Calculated properties

Formula; Symmetry; Method; G [GPa]; E [GPa]; Poisson's ratio ν; Crystallographic density D_x [g/cc]; Bulk modulus B [GPa]; Universal elastic anisotropy (A_U)
Cs3SbSe3; P213; r2SCAN+rVV10; 5.7; 14.9; 0.31; 4.29; 12.7; 0.05
tetragonal NiFeBaP₂; I-4m2; DFT-r2SCAN; 46.4; 116; 0.25; 5.59; 75.8; 0.40